a free-standing (100) film of 6 cation layers cut from rutile (P42/mnm) SnO2, 2×1 cell, with 2 HCl taken up on each face per 30 Å² cell by one-shot HSE06 on r²SCAN+rVV10 orbitals and geometries (remark: not checked against measurements; sensitive to the arrangement of H) -> change in ionisation energy from the bare film (from the bulk band edge, mean of both faces) -0.02 eV
unsupported 6-cation-layer ZrO2 (100) slab cleaved from the monoclinic P21/c phase, 4 H2O adsorbed on each surface per 28 Å² cell by one-shot HSE06 on r²SCAN+rVV10 orbitals and geometries (remark: not checked against measurements; some molecules are loosely bound and turn easily; sensitive to the arrangement of H) -> change in ionisation energy from the bare film (from the bulk band edge, mean of both faces) -0.05 eV
freestanding Hf0.5Zr0.5O2 membrane with (110) faces and 6 cation layers, derived from the tetragonal P42/nmc polymorph, 1 HCl adsorbed on each side of the slab per 26 Å² cell, Hf and Zr on alternating planes, indexed to a 3.6 × 3.6 × 5.2 Å bulk cell by one-shot HSE06 on r²SCAN+rVV10 orbitals and geometries (remark: not checked against measurements; it may have no barrier to the lower form; sensitive to the arrangement of H; only metastable) -> change in ionisation energy from the bare film (from the bulk band edge, mean of both faces) -0.39 eV
slab model of the orthorhombic Pca21 HfO2 (110) surface (free-standing, 8 cation layers), c as the polar axis, uptake of 1 H2O per surface in a 36 Å² cell by one-shot HSE06 on r²SCAN+rVV10 orbitals and geometries (remark: not checked against measurements; sensitive to the arrangement of H) -> change in ionisation energy from the bare film (from the bulk band edge, mean of both faces) 0.28 eV
a free-standing (100) film of 6 cation layers cut from β (C2/m) Ga2O3, indexed on a 12.2 × 3.0 × 5.8 Å cell, 2×1 cell, with 2 × (O replaced by NH) on each face per 35 Å² cell by one-shot HSE06 on r²SCAN+rVV10 orbitals and geometries (remark: not checked against measurements; sensitive to the arrangement of H) -> change in ionisation energy from the bare film (from the bulk band edge, mean of both faces) -1.51 eV
substrate-free TiO2 film (tetragonal rutile, P42/mnm) with (100) orientation and 6 layers of cations, 2×2 cell of area 54 Å², 3 O on each side replaced one-for-one with NH by one-shot HSE06 on r²SCAN+rVV10 orbitals and geometries (remark: not checked against measurements; sensitive to the arrangement of H) -> change in ionisation energy from the bare film (from the bulk band edge, mean of both faces) -1.46 eV
free-standing wurtzite (P6_3mc) GaN(10-10) slab with 6 cation layers, 3 adsorbed HF per face in a 2×1 cell (33 Å²) by one-shot HSE06 on r²SCAN+rVV10 orbitals and geometries (remark: not checked against measurements; some molecules are loosely bound and turn easily; sensitive to the arrangement of H) -> change in ionisation energy from the bare film (from the bulk band edge, mean of both faces) 2.11 eV
a free-standing (01-11) film of 6 cation layers cut from hexagonal (P-3m1) La2O3, indexed on a 3.9 × 3.9 × 6.1 Å cell, 2×1 cell, with 5 HF taken up on each face per 55 Å² cell by one-shot HSE06 on r²SCAN+rVV10 orbitals and geometries (remark: not checked against measurements; sensitive to the arrangement of H) -> change in ionisation energy from the bare film (from the bulk band edge, mean of both faces) 0.76 eV